Simulation summary

diamond cubic silicon in Fd-3m, substitutional In neighboring substitutional Ga, charge -1, spin 1/2, about C3v symmetry, nucleus: Si with 4 Si at 2.35 to 2.36 Å, 5.78 Å from the atom with the most spin, mean of 3 alike; HSE06 (remark: the isotropic part lacks core polarization); principal ²⁹Si hyperfine value (smallest in size) -9.55 MHz; principal ²⁹Si hyperfine value (middle in size) -9.87 MHz; principal ²⁹Si hyperfine value (largest in size) -15.3 MHz